Computed values

## Ba2Ir2Zn (space group R-3m)
DFT (r2SCAN) results
remark: without LO-TO splitting
highest Γ-point phonon frequency: 225 cm-1